Task: estimate the HSE result for Ti6CO2 (P-31m).
Answer: elastic constant C33 360.6 GPa, elastic constant C44 31.89 GPa, Voigt-Reuss-Hill Poisson ratio ν_VRH 0.362, polycrystalline longitudinal sound velocity 7.611 km/s, S-wave velocity of the polycrystalline material 3.542 km/s and Debye temperature ΘD from the average sound velocity 516.2 K

Task: estimate the r²SCAN result for Ag3InSn2 intermetallic (P6/mmm).
Answer: elastic constant C33 85.17 GPa, elastic constant C44 9.73 GPa, Voigt-Reuss-Hill Poisson ratio ν_VRH 0.388, polycrystalline longitudinal sound velocity 3.273 km/s, S-wave velocity of the polycrystalline material 1.401 km/s and Debye temperature ΘD from the average sound velocity 164.0 K

Task: estimate the r²SCAN result for palladium nickel silicide (PdNiSi) (P4/nmm).
Answer: elastic constant C33 363.1 GPa, elastic constant C44 86.52 GPa, Voigt-Reuss-Hill Poisson ratio ν_VRH 0.327, polycrystalline longitudinal sound velocity 6.007 km/s, S-wave velocity of the polycrystalline material 3.049 km/s and Debye temperature ΘD from the average sound velocity 437.4 K

Task: estimate the r²SCAN result for ordered InP0.5As0.5 (P3m1).
Answer: elastic constant C33 125.1 GPa, elastic constant C44 25.73 GPa, Voigt-Reuss-Hill Poisson ratio ν_VRH 0.286, HV (empirical estimate) 4.713 GPa, polycrystalline longitudinal sound velocity 4.497 km/s and S-wave velocity of the polycrystalline material 2.463 km/s

Task: estimate the r²SCAN+D3(BJ) result for tantalum tungsten niobium sulfide (TaWNb2S8) (P3m1).
Answer: elastic constant C33 56.32 GPa, elastic constant C44 9.41 GPa and Voigt-Reuss-Hill Poisson ratio ν_VRH 0.273

Task: estimate the GGA-PBEsol result for calcium palladium phosphide (CaPdP) (P63/mmc).
Answer: elastic constant C33 99.35 GPa, elastic constant C44 32.90 GPa, Voigt-Reuss-Hill Poisson ratio ν_VRH 0.309, polycrystalline longitudinal sound velocity 5.279 km/s, S-wave velocity of the polycrystalline material 2.776 km/s and Debye temperature ΘD from the average sound velocity 343.6 K

Q: What does GGA-PBEsol give for Y4AlS3 (I4/mmm)?
A: The elastic constant C33 is 209.5 GPa, the elastic constant C44 is 33.28 GPa, the Voigt-Reuss-Hill Poisson ratio ν_VRH is 0.247, the polycrystalline longitudinal sound velocity is 5.739 km/s, the S-wave velocity of the polycrystalline material is 3.327 km/s and the Debye temperature ΘD from the average sound velocity is 393.6 K.

Q: What does HSEsol give for ScV2Ga4 intermetallic (I4/mmm)?
A: The elastic constant C33 is 289.3 GPa, the elastic constant C44 is 88.60 GPa, the Voigt-Reuss-Hill Poisson ratio ν_VRH is 0.224, the polycrystalline longitudinal sound velocity is 6.330 km/s, the S-wave velocity of the polycrystalline material is 3.776 km/s and the Debye temperature ΘD from the average sound velocity is 506.0 K.